Simulation summary

Calculations on KInO2 (space group R-3m) with r²SCAN yield a clamped-ion permittivity ε_∞ computed with the r2SCAN functional of 3.59.